DFT results

Task: estimate the r2SCAN+rVV10 result for a Si atom (in Cl4Si2; bonded to 2 Cl and Si, and to O of the surface; one of 2 alike) of reacted Si2Cl6 (split into Cl4Si2 (on O) and 2 × Cl (on Hf)) on bare monoclinic HfO2(001) (coverage 0.95 per nm²) (remark: the surface is metastable, as it has a lower form; other products may be lower).
Answer: shortest Si–Cl bond 2.03 Å, longest Si–Cl bond length 2.04 Å, d_Si-Si 2.34 Å, adsorbate–surface Si–O bond length 1.61 Å and vertical distance above the highest heavy atom of the adsorbate-free surface 2.2 Å